Bi<sub>8</sub>Pd<sub>4</sub>Ca<sub>3</sub> (space group No. 55) was studied in r2SCAN+rVV10, where its stiffness matrix element C<sub>44</sub> equals 30.3 GPa, its stiffness matrix element C<sub>55</sub> equals 24.9 GPa and its stiffness matrix element C<sub>66</sub> equals 17.0 GPa.